Calculated properties

We ran r2SCAN molecular dynamics on the recoil ejection of AlO from the surface of initially clean Al(111) with 3.6 O atoms added per nm² (kick along the outward normal to the group AlO as a whole with ligands that it shared with its neighbours, which has 6 Al-Al, 1 Al-O and 2 O-Al bonds to the surface and whose Al lies 0.61 Å below the highest atom, 0.83 nm² cell at 0 K, one trajectory after a recoil of 12.33 eV) and found that its max atomic displacement (slab atoms, at the time of AlO escape) is 2.50 Å. We ran HSE06 on a Si vacancy near the interface of SiO2 on Si(001) under 1.5% biaxial tension (2.1 Å into the Si from interface 1, at a site bonded to 4 Si, Fermi level at the VBM of Si, against Si) (remark: one site in one model; the defect moves or rebonds away from this site; includes a wider rearrangement of the stack; its rebonding leaves an atom further out short of a bond; not checked against measurements) and found that its formation energy (q = -1) is 2.74 eV. When an O atom (bonded to 3 Ga; 3.54 Å from the defect) at interstitial H (charge +1; as a hydroxyl; nearest metals Ga at 2.4 Å, Ga at 2.4 Å, Ga at 2.8 Å, Ga at 3.0 Å and Ga at 3.3 Å) in amorphous Ga2O3 is calculated with r2SCAN (remark: such values missed their lab check; a learned potential made the glass), the ¹⁷O quadrupole coupling C_Q (eQV_zz/h) is 5.47 MHz and the η (EFG) is 0.38. When an O atom (neighbours Zn at 2.05 Å (which has 5 O), In at 2.09 Å (6 O), Zn at 2.10 Å (5 O), In at 2.13 Å (6 O)) in amorphous In-Zn oxide (In:Zn = 2:1) (defect-free, quenched sample 1, 1 eV broadening, energy scale calibrated to ZnO's measured peak) is calculated with r2SCAN with half a core hole (remark: not checked against measurements; a learned potential made the glass), the X-ray absorption cross-section σ at O K-edge peak 1 of 4 is 1.15 Mb, the maximum cross-section σ_max of O K-edge absorption peak 2 of 4 is 0.88 Mb, the O K-edge XANES peak cross-section (peak 3 of 4) is 0.84 Mb and the σ_abs at the 4th of 4 O K-edge maxima is 0.86 Mb. We ran binary-encounter-Bethe (BEB) theory on G0W0 levels//ωB97X-D3(BJ) on gaseous As(iPr)3 (name: triisopropylarsine) (remark: not checked against measurements) and found that its Maxwellian EII rate coefficient at kT_e = 2 eV is 1e-15 m³/s, its Maxwellian EII rate coefficient at kT_e = 3 eV is 7.5e-15 m³/s, its Maxwellian EII rate coefficient at kT_e = 5 eV is 4.6e-14 m³/s and its Maxwellian EII rate coefficient at kT_e = 10 eV is 2.3e-13 m³/s. We ran HSE06 on an Al–N defect pair (Al_Si–N_O) in zircon-type ZrSiO4 (charge +3, spin 1/2, about C1 symmetry, nucleus: Zr with 8 O at 2.02 to 2.44 Å, 3.31 Å from the atom with the most spin) (remark: the isotropic part is numerically unsure by about 3 MHz; the isotropic part lacks core polarization) and found that its a_iso(⁹¹Zr) is -13.7 MHz. When an O atom (bonded to 3 In and 1 Ga; to 2 In and 1 Ga without the defect; 3.86 Å from the defect) at interstitial H (charge -1; as a hydroxyl; nearest metals In at 2.6 Å, In at 2.6 Å, In at 2.7 Å, In at 2.7 Å and In at 3.1 Å) in In-Ga-O in the amorphous phase (In:Ga at. ratio 3:1) is calculated with r2SCAN (remark: not checked against measurements; a learned potential made the glass; metals trap two of the electrons, and in HSE06 such forms are almost never as stable as charge +1; includes a lasting rearrangement of the glass; without the cell's charged background, about 0.2 eV higher per unit of positive charge; with the core hole its sign may differ), the initial-state O 1s core-level binding energy shift relative to the O average in the defect-free film is 0.37 eV and the O 1s BE shift (initial state only, same atom, defective minus pristine) is -0.03 eV. We ran harmonic transition-state theory on RPBE//rev-vdW-DF2 on the splitting of surface-bound SiH2I2 into adsorbed SiHI2 and one hydrogen adatom on the silicon-terminated (10-12) face of NbSi2 precovered with 9.1 chlorine atoms per square nanometer (1.53 nm² cell) (remark: the surface itself rearranges; the layer rearranges into a lower form than its reference; it may split as it lands; the layer has a lower arrangement that the search missed; counts from the reactant's rearranged layer; the top may be too high, as its layer is in a higher form than the reactant's; the search may have missed a lower arrangement of the layer; may include a further rebuilding of the surface; the reactant is unbound in this method, so this means little) and found that its log10(k_1/s⁻¹), forward step, T = 200 °C is -13.2, its log10(k_1/s⁻¹), forward step, T = 300 °C is -8.6 and its log10(k_1/s⁻¹), forward step, T = 400 °C is -5.3. We ran r2SCAN on r2SCAN+rVV10 geometries on a Mo atom (in Cl2Mo; bonded to 2 Cl, and to 4 Co of the surface) of the adsorbed product of the step MoCl3* → MoCl2* + Cl* (earlier: MoCl5 dissociates at its bond to Cl, then the fragment gives Cl to the face) on bare (0001)-oriented cobalt surface (coverage 1.19 per nm²) (remark: the product may have lower forms; may include a change of magnetic state) and found that its Bader charge of Mo with the core hole (hole charge included) is 0.59 e, its spin moment on the molybdenum atom in the core-hole final state is 1.40 Bohr magnetons and its adsorbate's uptake of Bader electrons in response to core ionisation (overstates the charge transfer) is 1.30. We ran r2SCAN on carbon on the silicon site near the interface of SiO2 with the polar faces of 4H-SiC (model 3) (1.6 Å into the 4H-SiC from interface 2, the C face, (000-1), of 4H-SiC against SiO2, at a site bonded to 4 C) (remark: one site in one model; one charge is only metastable; the same calculation in HSE06 missed its lab check) and found that its +2/+1 CTL referenced to the 4H-SiC VBM is -0.26 eV, its +2/0 CTL referenced to the 4H-SiC VBM is -0.14 eV, its +1/0 CTL referenced to the 4H-SiC VBM is -0.02 eV and its 0/-1 CTL referenced to the 4H-SiC VBM is 3.09 eV. When a Ge–Si defect pair (Ge_La–Si_La) in hexagonal lanthanum(III) oxide (space group P-3m1) (charge +1, spin 1/2, about C1 symmetry, nucleus: Si with 4 O at 1.64 to 1.67 Å and 2 La at 3.24 to 3.25 Å, part of the defect, 3.73 Å from the atom with the most spin) is calculated with r2SCAN on HSE06 geometries (remark: this charge is never the stable one), the spin density integrated over the atom's Voronoi cell is 0.001 electrons. When a Zr atom (bonded to 7 O at 2.02 to 2.41 Å; 4.0 Å from the defect's centre; 2.7 Å into the orthorhombic Hf0.5Zr0.5O2 from the electrode's outer plane that the polarization points towards) at Cl on O's site (1.6 Å into the orthorhombic Hf0.5Zr0.5O2 from the electrode's outer plane that the polarization points towards) in a stack of orthorhombic-phase Hf0.5Zr0.5O2 with TiN(111) top and bottom electrodes is calculated with r2SCAN (remark: one small model of the interface; includes a wider rearrangement of the stack; atoms move off their sites; the stack's own moments are left out), the ground-state Bader charge of Zr is 2.60 e and the electron gain on the core-hole atom in bands within about 1 eV of the Fermi level is 1.10. We ran rev-vdW-DF2 on the reaction Ni(PF3)4(g) + 1/2 [Al(N(CH3)2)3]2(g) → NiAl(s) + 4 PF3(g) + 3 CH3NCH2(g) + 3/2 H2(g) (remark: this method missed its lab check, putting depositions too far uphill) and found that its free energy of reaction, ΔG_r, at 200 °C and a partial pressure of 1 bar for each gas is -0.23 eV. We ran harmonic transition-state theory on RPBE//rev-vdW-DF2 on the surface reaction Al(CH3CH(CH2)CH3)2(CH2CHCH2)* → Al(CH3CH(CH2)CH3)2* + CH2CHCH2* on Ni2Al3(10-11) with Al termination and found that its log10(k_1/s⁻¹), forward step, T = 200 °C is 13.0, its log10(k_1/s⁻¹), forward step, T = 300 °C is 12.9, its log10(k_1/s⁻¹), forward step, T = 400 °C is 12.9, its base-10 logarithm of the per-site reverse rate constant in s⁻¹ at 300 °C and unit coverages is 7.0 and its common logarithm of the reaction probability per molecule striking the surface from the gas at 300 °C is -0.2. When the band of the antisymmetric Si-O stretch of O bonded to two Si (one mode per cell) at the reacting site before the step O-H* + O-Si(nPr)Cl2* → (O)2Si(nPr)Cl* + HCl (earlier: Si(nPr)Cl3 binds at O-H and loses Cl as HCl) on amorphous SiO2 with 4.1 OH per nm² (1.5 nm² cell) is calculated with PBEsol (remark: not checked against measurements; one small patch, and a learned potential made the glass; rough, from few k-points), the total in-plane IR intensity per cell (both components added) is 370 km/mol. When Ta on Al's site in alpha-Al2O3 (space group R-3c) (net spin 3 μB at charge -1 and 2 μB at charge -2) is calculated with HISS (remark: one vibration describes it poorly; from an extrapolated curve; such values missed their lab check), the Huang–Rhys factor S for relaxation in charge state -2 from the geometry of charge state -1 is 49.